r2SCAN+rVV10 predicts that layered hexagonal Al0.75Sc0.25N alloyed with Ga (8.33% of the cation sublattice), flat layers imposed (epitaxially strained to the (0001) plane of the wurtzite phase at +1% biaxial strain, single Al32Sc12Ga4N48 SQS) has an effective coordination number of nitrogen of 3.7 and an average bond distance of N to its bonded neighbors of 1.910 Å. ωB97M-V//ωB97X-D3(BJ) predicts that gaseous B(SiMe3)Cl2 (name: dichloro(trimethylsilyl)borane) has a B 2p character of the added electron's orbital in the geometry-optimised anion of 56 %, a Cl 3p character of the added electron's orbital in the geometry-optimised anion of 17 %, a proportion of the additional electron's orbital in the relaxed negative ion not described by the free atoms' occupied shells of 14 % and a root-mean-square radius of the excess electron's orbital at the optimized anion geometry of 1.9 Å. r2SCAN on r2SCAN+rVV10 geometries predicts that the reaction B-N + HF → B-F + H-N of one molecule with one B-N bond in sp²-hybridized amorphous BN (averaged over 3 representative bonds) (remark: the same calculation in r2SCAN+rVV10 missed its lab check on reaction energies; the glass is a bond-switching model; many such bonds gave no path; at some sites the attacked bond doesn't fully break) has an energy change on reaction, starting from the free gas and the gas-free glass (negative when favoured) of -0.59 eV. rev-vdW-DF2 predicts that an ordered monolayer of the alkyne C20H38 (R-C≡CH → RCC* + ½ H2, R = octadecyl) on bare (111)-oriented gold surface (molecules packed at 4.58 per nm², 1 to a cell) (remark: this kind of calculation missed its lab check; such changes were mostly too negative; without the herringbone reconstruction) has a work function shift ΔΦ on coating of -2.19 eV.